Simulation summary

Within SevenNet-l3i5 (machine-learned potential), AgInCuSn in Pmn2₁ is found to have a cell volume per atom of 21 Å3/atom.

Within r2SCAN, a neutral lattice vacancy (V(Al)) (site 2 of 2) in dhcp aluminum in P6₃/mmc (periodic cell with 36 atoms) is found to have a mean outward relaxation of the nearest neighbours around the defect of -0.026 Å and a maximum host-atom displacement of 0.039 Å.

The (112̄0) face of ZrNbC₂ in R3̄m (d_slab = 8.0 Å) was studied in PBEsol, where its average nearest-neighbor distance equals 2.165 Å, its separation of the film's two opposite outermost atomic planes equals 6.326 Å and its minimum atomic pair distance r_min equals 2.065 Å.

I substituting for Te in TaMoS2Te2 in P-6m2 (1 in 8) was studied in PBE+D3(BJ), where its substitution energy E_sub equals -0.3 eV.

thiospinel nickel cobalt sulfide was studied in r2SCAN, where its ΔE_f equals -0.6 eV atom⁻¹.

Within PBE, a neutral Ba monovacancy (V(Ba)) in orthorhombic barium chloride (24-atom supercell, Ba-rich conditions) is found to have an energy of formation of 9.6 eV.

The (110) surface of orthorhombic tridymite (SiO2) in C2221 (13.2 Å film) was studied in WC, where its conduction band minimum below the vacuum level equals 4.9 eV. Experimentally, SiO2 (amorphous) has an electron affinity of 0.9 eV (300 K, approximate).

Within PET-OMAD-S (machine-learned potential), a neutral Al monovacancy (V(Al)) in Nb₆AlIn in Pm3̄ (32-atom simulation cell, with respect to the elemental phases) is found to have an energy of formation of 3.7 eV.

Within PET-OMat-S+D3(BJ) (machine-learned potential), a sheet of TaIrS4 in Pmn21 (1 layer) is found to have a cleavage energy of 0.5 J m⁻².

Within PBE, MgInPO5 in P21/c is found to have a calculated energy gap of 2.9 eV.

Within PET-MAD-S 1.6 (machine-learned potential), Pb₄SnS₄Se in I4mm is found to have a cell volume per atom of 27 Å3/atom.

Hf substituting for Ti (site 2 of 5) in NbTi7Si8 in Pmmm (1 in 14) was studied in PBE, where its lattice parameter along the a axis equals 4.326 Å, its b lattice parameter equals 7.280 Å, its c-axis lattice parameter equals 7.606 Å, its average nearest-neighbor distance at the 12-coordinate dopant site equals 2.839 Å and its ΔV_atom/V_atom equals 1.420 %.